Calculated properties

According to HSEsol, B<sub>3</sub>InN<sub>2</sub>Sb<sub>2</sub> (space group Pmm2) (at the lattice parameters of InB<sub>3</sub>N<sub>2</sub>As<sub>2</sub>) has a computed band-gap energy of 0.20 eV.

At the DFT (PBEsol) level, MoNb<sub>5</sub> (space group P-3m1) shows an average volume per atom of 17.1 Å³ per atom.

According to hybrid DFT (HSE06), CaPtSe<sub>3</sub> (space group P6<sub>3</sub>/mmc) (remark: doubtful) has a computed smallest valence-to-conduction band gap at the same k-point of 0.781 eV.

According to TPSSh, Al<sub>7</sub>As<sub>2</sub>Sb<sub>5</sub> (space group R3m) (ε<sub>biax</sub> = +1% in the (0001) plane) has a computed band-gap energy of 1.17 eV.

At the DFT (r2SCAN) level, Ag<sub>2</sub>AuPdSi<sub>6</sub> (space group P2) shows a density of electronic states g(E) within roughly 0.2 eV on either side of the Fermi level of 0.309 states/eV per atom.

According to HISS, FeIr3 (space group Pm-3m) (on the lattice of UIr3) has a magnetic moment per atom of 1.28 μ_B/atom.

According to hybrid DFT (HSE06), molybdenum diarsenide (space group C2/m) (ε<sub>biax</sub> = +1.2% in the (001) plane) has a computed band-gap energy of 0.00 eV. As measured, unstrained MoAs2 (C2/m) has a band gap of 0 eV (a metal, no gap).

According to DFT (r2SCAN), MgNi<sub>6</sub>ScTi<sub>4</sub> (space group I4/mmm) (-2.4% strain along [110], no Poisson relaxation) has an avg. NN distance r<sub>NN</sub> of 2.533 Å, a shortest bond length from Ni to its first coordination sphere of 2.451 Å and a longest Ni bond length in the first coordination shell of 3.022 Å.

According to SCAN+rVV10, FePd<sub>2</sub>Rh (space group P4/mmm) (spin-parallel state) has a density of electronic states g(E) within roughly 0.4 eV on either side of the Fermi level of 0.684 states/eV per atom, a spin polarisation in the vicinity of the Fermi level of -12.07 % and a largest local magnetic moment (spin contribution) of 3.413 Bohr magnetons.

At the DFT (PBEsol) level, Se<sub>5</sub>Sn<sub>4</sub>TeZn<sub>2</sub> (space group P3m1) shows a computed band-gap energy of 0.00 eV.

According to PET-OMat-S (machine-learned potential), Co<sub>8</sub>TiW<sub>3</sub> (space group P3m1) (remark: without LO-TO splitting) has a highest Γ-point phonon frequency of 391 cm⁻¹.

At the hybrid DFT (HSE06) level, sodium monouranate (space group Pbam) (under +3% shear between [100] and [010]) shows a computed band-gap energy of 3.86 eV.

At the DFT (LDA) level, As<sub>2</sub>Ga<sub>2</sub>ORb<sub>2</sub> (space group C2/m) shows an average volume per atom of 22.9 Å³ per atom.

At the PBEsol+DMFT level, MnSb<sub>4</sub> (space group Fmmm) shows a largest lasting magnetic moment of any d shell in the paramagnetic regime of 2.825 Bohr magnetons and a highest instantaneous on-site magnetic moment of the d electrons of 3.120 Bohr magnetons.

At the r²SCAN+D3(BJ) level, C<sub>4</sub>H<sub>12</sub>F<sub>4</sub>O<sub>2</sub>Se<sub>2</sub>Sn<sub>2</sub> (space group P-1) (P = 1 GPa) shows an average volume per atom of 11.1 Å³ per atom.

According to PET-OMat-S (machine-learned potential), TlSbTe2 (space group R3m) has a bulk modulus B<sub>0</sub> of 23 GPa.

According to SevenNet-0 (machine-learned potential), Al<sub>4</sub>CoMn<sub>8</sub>Ni<sub>3</sub> (space group P-43m) (-0.8% strain applied along the [110] axis) has an average volume per atom of 12.0 Å³ per atom.

At the DFT (PBEsol) level, Hf3VRh4 (space group I4/mmm) (on the lattice of Nb3VRh4) (remark: doubtful) shows a largest local magnetic moment (spin contribution) of 0.696 Bohr magnetons.

According to DFT (r2SCAN), SiTaTi (space group P4/nmm) has a density of electronic states g(E) within roughly 0.2 eV on either side of the Fermi level of 0.506 states/eV per atom.

According to DFT (LDA), CdGa<sub>2</sub>Sc<sub>2</sub> (space group P4/mbm) (remark: doubtful: it includes the strain energy of another functional's geometry) has an E<sub>form</sub> of -0.57 eV atom⁻¹.

At the hybrid DFT (HSE06) level, CuLaO<sub>3</sub> (space group R-3c) (-1% strain applied along the [0001] axis) shows a computed band-gap energy of 0.00 eV.

According to DFT (r2SCAN), Hf4C2AsS (space group P-6m2) (+1% uniaxial strain along [0001]) has a lattice constant a of 3.391 Å, a lattice parameter c of 12.31 Å, a density ρ of 11.45 g/cm^3, an avg. NN distance r<sub>NN</sub> of 2.401 Å, a shortest bond length from C to its first coordination sphere of 2.293 Å and a longest C bond length in the first coordination shell of 2.317 Å.

At the DFT (PBEsol) level, Ag<sub>3</sub>Ga<sub>2</sub>LaO<sub>6</sub> (space group C2/m) (-1% strain applied along the [100] axis) shows an E<sub>strain</sub> of 0.605 meV per atom and a stress along the uniaxial loading direction (positive for tension) of -1.401 GPa.

At the hybrid DFT (HSE06) level, Fe4CoRh (space group F-43m) shows a computed band-gap energy of 0.00 eV.

According to DFT (PBEsol), Al<sub>5</sub>NbNi<sub>2</sub> (space group I4/mmm) (remark: without LO-TO splitting) has a highest Γ-point phonon frequency of 371 cm⁻¹.

According to DFT (r2SCAN), Pb<sub>5</sub>SSe<sub>4</sub> (space group C2/m) (ε<sub>biax</sub> = +2% in the (001) plane) has an E<sub>strain</sub> of 6.858 meV per atom and a ⟨σ<sub>∥</sub>⟩ (tension positive) of 1.890 GPa.

At the hybrid DFT (HSE06) level, Pd2Si3 (space group P63/mmc) shows an E<sub>form</sub> of -0.36 eV atom⁻¹.

According to r²SCAN-L, WPt5 (space group P-62m) has a density of electronic states g(E) within roughly 0.2 eV on either side of the Fermi level of 1.094 states/eV per atom.

According to DFT (LDA), Si<sub>2</sub>Ta<sub>2</sub>V (space group P4/mbm) (remark: doubtful: it includes the strain energy of another functional's geometry) has an E<sub>form</sub> of -0.58 eV atom⁻¹.

According to TASK, Ca3Mn2O7 (space group I4/mmm) (remark: not the ground state) has a magnetic moment per atom of 0.50 μ_B/atom.

At the DFT (PBEsol) level, Fe3Sn2 (space group R-3m) (+3% uniaxial strain along [0001]) shows an average volume per atom of 15.8 Å³ per atom.

At the hybrid DFT (HSE06) level, Ti2PtNiSi2 (space group R3m) shows a computed smallest valence-to-conduction band gap at the same k-point of 1.773 eV.